DFT results

Formula; Symmetry; System; Functional; Remark; Result
Li4AgCl5; R3m; -; r²SCAN+D3(BJ); -; computed lowest direct band-gap energy E_dir 3.204 eV
LiCdGaTe3; Cm; -; r2SCAN meta-GGA; -; compression modulus 32 GPa
CuAlSnS4; I-4; -; HISS; -; "computed lowest direct band-gap energy E_dir 3.128 eV; directionally averaged hole effective mass (harmonic mean) 0.627 m_e"
AlGaSnI6; R3; -; PBE0; doubtful: it includes the strain energy of another functional's geometry; alloy formation enthalpy from the R3 parent compounds Ga2SnI6 and Al2SnI6 -13.64 meV per atom
ScIn2N3; Immm; -; mTASK; -; effective mass of electrons 0.15 m_e
MoSiGe; P3_212; at p = 9 GPa; HSE06 hybrid DFT; without LO-TO splitting; highest optical phonon frequency at Γ 390 cm-1
Ir2AlGa; Fm-3m; keeping the Ir2ZnGa lattice; DFT (PBEsol); -; "electron-phonon coupling constant λ 0.164; mean free path of electrons at 300 K 34.87 nm"
MgCdSn2P4; I-4; -; DFT-LDA; -; ΔH_f -0.20 eV atom⁻¹
Ag2CuSbTe4; I-42m; -; DFT-LDA; -; average volume per atom 30.1 Å³ per atom
In5NAs4; Imm2; -; DFT (PBEsol); -; average volume per atom 25.1 Å³ per atom
RbNaBe2P2; P4mm; -; HSE06 hybrid DFT; -; computed band gap 1.43 eV
BaZnGa2Ge; I-4m2; -; optB88-vdW; -; N(E) within ~0.2 eV of E_F 0.348 states/eV per atom
Cs2CdSnBr6; Fm-3m; -; PET-OMat-S (machine-learned potential); -; compression modulus 22 GPa
Pt2AuIn; P4/mmm; -; LDA (VWN); -; "N(E) within ~0.2 eV of E_F 0.176 states/eV per atom; mean carrier speed at the Fermi energy 5.024 10⁵ m/s"
zinc-blende gallium monoarsenide; -; +3% strain applied along the [001] axis; SCAN; -; "elastic strain energy 6.055 meV per atom; applied uniaxial stress (σ > 0 for tension) 2.729 GPa"
Ge2BiNbO6; R3; -; r2SCAN meta-GGA; doubtful: it includes the strain energy of another functional's geometry; ΔH_f -1.66 eV atom⁻¹